DFT results

formula & symmetry & case & functional & remark & result \\
\hline
MnGaO3 & Ibca & - & hybrid DFT (HSE06) & - & net magnetic moment 0.0 μB per atom \\
tetragonal GeTe2 & P42/nmc & - & r2SCAN+D4 & - & density 5.50 g/cm³; energy above competing phases 44 meV/atom; states at Fermi level 0.06 per eV per atom \\
rhombohedral Cu3Ni16O19 & R3 & - & r2SCAN+U & - & shear modulus 85 GPa; Young's modulus 225 GPa \\
TiAs2O5 & P21 & - & hybrid DFT (HSE06) & - & formation energy -1.9 eV per atom \\
tetragonal Sc8Si5 & I4/mcm & - & DFT (r2SCAN) & - & formation energy -0.8 eV per atom \\
SrO2 & I4/mmm & (001) surface & r2SCAN+U+rVV10 & - & surface energy 0.5 J/m² \\
trigonal La2Bi3RhTe9 & P31m & - & r2SCAN+rVV10 & - & density 6.97 g/cm³; energy above competing phases 169 meV/atom; cohesive energy 3.65 eV/atom \\
monoclinic NH4Mo3S6·NH3 & Pm & - & r2SCAN+rVV10 & - & volume 13 Å³ per atom \\
rhombohedral CsSc3O5 & R32 & - & DFT (r2SCAN) & - & net magnetic moment 0.0 μB per atom \\
triclinic BiTcO5 & P-1 & - & rev-vdW-DF2 & - & formation energy -1.5 eV per atom \\
hexagonal Ti7MoN8 & P63/mmc & - & DFT (r2SCAN) & - & shear modulus 183 GPa; Young's modulus 457 GPa \\
tetragonal Ni16CuSn3GePTeSe & I4mm & - & DFT (r2SCAN) & the magnetic order is undecided & largest atomic moment 0.21 μB; magnetisation 0.02 T; size of the spin polarisation at Fermi level 2 %; lead of parallel spins over the best other order 0.0 meV per magnetic atom \\